{"compound": "Cd2Hg2Se3S", "space_group": "Pm", "system": "cell parameters taken from Mg2Hg2Se3S", "method": "Hartree-Fock", "median energy of optical excitations [eV]": 12.30}
{"compound": "HfZr5N6", "space_group": "P-62m", "method": "r2SCAN+D3(BJ)", "heat of formation [eV/atom]": -1.68}
{"compound": "PbSnSTe", "space_group": "P4/mmm", "method": "PET-MAD-S 1.6 (machine-learned potential)", "cell volume per atom [A^3/atom]": 29.9}
{"compound": "Na2InBiI6", "space_group": "R3", "system": "-0.5% (0001) biaxial strain", "method": "r²SCAN", "remark": "doubtful", "me* [m_e]": 0.61}